InAlO3 in R-3c, rhombohedral / LDA / formation energy per atom -2.7 eV atom⁻¹
Pb3SnO4 in I4mm, tetragonal / r2SCAN (remark: doubtful: it includes the strain energy of another functional's geometry) / formation energy per atom -1.4 eV atom⁻¹